first activated complex in the rupture of the Ga-N bond of the GaN model cluster Ga(NH2)2(NH3)-NHGa(NH2)2(NH3) by the F⁻ anion in aqueous medium, 3 further explicit waters, etchant at 1 mol/L, a path on which the metal first binds the new group; at this point: Ga-F forms
functional: ωB97M-V/SMD//B3LYP-D4
Ga-N Wiberg bond order (bond to the leaving group): 0.48
net atomic charge of the gallium centre from intrinsic atomic orbitals: 1.20 e
IAO atomic charge on the departing N atom: -0.93 e
Ga-F Wiberg bond order (forming bond): 0.19